When MnSc2Si2 (space group P4/mbm) is calculated with DFT (r2SCAN), the bulk modulus is 98 GPa. We ran r2SCAN+U on FeO7RuSr3 (space group I4mm) and found that its ratio of bulk modulus to shear modulus is 1.80, its longitudinal speed of sound is 6.24 km s⁻¹, its speed of sound (transverse waves) is 3.53 km s⁻¹, its Debye sound velocity vD is 3.92 km s⁻¹, its Debye temperature is 495 K and its lower limit of lattice thermal conductivity is 1.3 W m⁻¹ K⁻¹.